Computed values

bond-breaking step that turns adsorbed CH3C(CH2)OH into adsorbed CH3C(CH)OH plus hydrogen adatom on Al/Ru-terminated RuAl(110); r2SCAN+rVV10//rev-vdW-DF2 (remark: the same calculation in rev-vdW-DF2 missed its lab check; the slab's lower magnetic state isn't used); energy barrier for the surface reaction from the adsorbed initial state: 0.14 eV; saddle-point energy with respect to the gaseous reactant: -1.44 eV
reaction Ru(dmpd)2* → Ru(CH3C(CH)CHC(CH2)CH3)(dmpd)* + H* on Ru(0001), dmpd: 2,4-dimethylpentadienyl; r2SCAN+rVV10//rev-vdW-DF2 (remark: the same calculation in rev-vdW-DF2 missed its lab check); energy barrier for the surface reaction from the adsorbed initial state: 0.25 eV; saddle-point energy with respect to the gaseous reactant: -1.71 eV
surface reaction SiHCl3* → SiCl3* + H* over Si-terminated CoSi2(111) with a preadsorbed ethylcyclopentadienyl density of 3.4 per nm², surface cell area 1.49 nm²; rev-vdW-DF2 (remark: this method missed its lab check on clean surfaces' barriers; the layer has a lower arrangement that the search missed; the barrier may be too high, as the path starts above the reactants' lowest state; the layer rearranges into a higher form than its reference, and a lower one may exist; the barrier may be too low, as DFT didn't follow the whole path); energy barrier for the surface reaction from the adsorbed initial state: 2.26 eV; saddle-point energy with respect to the gaseous reactant: 1.84 eV
loss of one O atom from adsorbed MoOF4 to the Mo(110) surface, leaving MoF4* and O*, at a silicon precoverage of 10.7 atoms per nm², surface cell area 1.12 nm²; rev-vdW-DF2 (remark: this method missed its lab check on clean surfaces' barriers; the path may rise further; only an estimate, as no saddle converged; further bonds break past the saddle); energy barrier for the surface reaction from the adsorbed initial state: 0.28 eV; saddle-point energy with respect to the gaseous reactant: -0.54 eV